{"formula": "a single Co adatom on Ta(110) with Mg in a quarter of its top layer", "xc": "PBEsol", "remark": "the same calculation in r2SCAN+rVV10 missed its lab check on metal adatoms; functionals disagree on its spin; the added element's arrangement is assumed", "Ead, free-atom reference (negative for exothermic adsorption) [eV]": -5.681}